DFT results

At the ωB97X-D3(BJ) level, the transition state of the gas-phase protolysis Sc(acac)3 + HI → Sc(acac)2I + Hacac (singlet path, step 2 of 2; Hacac: acetylacetone (enol), acac: acetylacetonate) shows an interatomic distance R(Sc-O) for the bond cleaved during the reaction of 2.19 Å, a Sc-O MBO (bond broken on reaction) of 0.66, an interatomic distance R(H-I) for the bond cleaved during the reaction of 2.11 Å, a H-I MBO (bond broken on reaction) of 0.39, a distance between the Sc and I atoms that become bonded in the reaction of 3.73 Å and a Mayer bond order (MBO) of the Sc–I bond created during the reaction of 0.15.
According to ωB97X-D3(BJ), the reactant complex of the gas-phase protolysis Sc(acac)3 + HCl → Sc(acac)2Cl + Hacac (singlet; Hacac: acetylacetone (enol), acac: acetylacetonate) has an interatomic distance R(Sc-O) for the bond cleaved during the reaction of 2.09 Å, a Sc-O MBO (bond broken on reaction) of 0.80, an interatomic distance R(H-Cl) for the bond cleaved during the reaction of 1.31 Å, a H-Cl MBO (bond broken on reaction) of 0.90, a distance between the Sc and Cl atoms that become bonded in the reaction of 4.38 Å and a Mayer bond order (MBO) of the Sc–Cl bond created during the reaction of 0.03.